DFT results

According to DFT (r2SCAN), Na3NbO4 (sodium orthoniobate) [I-43m] has a density of 3.89 g/cm³, an energy above competing phases of -102 meV/atom and a cohesive energy of 5.06 eV/atom. Experimentally, Na3NbO4 (form A, monoclinic, C2/m) has a density of 3.84 g/cm³ (X-ray density, Z = 8, X-ray powder diffraction). According to DFT (r2SCAN), TiO2 [Pbca] has an energy above competing phases of 49 meV/atom.